* (111) face of silicon with all top-layer atoms singly terminated by CH3, etch step (*Si)3Si(CH3) + H2O(g) + H2O(g) → (*Si)2Si(CH3)(OH) + *SiH + H2O(g) (H2O breaking the Si-Si back bond, with a second H2O as the proton's relay), 1.15 nm² cell: RPBE//r²SCAN+rVV10 (remark: r2SCAN+rVV10 missed its lab check on barriers; a higher saddle may lie on the way; the saddle covers only a later part of the step) barrier height ΔE‡ above the adsorbed pre-reaction complex 4.74 eV, ΔE‡ measured from the separated reactants 4.65 eV
* methylated amorphous SiO2 as a model for SiOCH, with 2.8 Si–CH3 nm⁻² and 1.4 OH nm⁻², reaction O-H* + Hf(MeCp)2Me2 → O-Hf(MeCp)2Me* + CH4 (Hf(MeCp)2Me2 = dimethylbis(methylcyclopentadienyl)hafnium), 1.45 nm² cell: r²SCAN+rVV10 (remark: this method missed its lab check on barriers; one patch of a glass that a learned potential made; the slab may have a lower form) barrier height measured from the adsorbed state 0.43 eV, transition-state energy referenced to the reactants at infinite separation -0.38 eV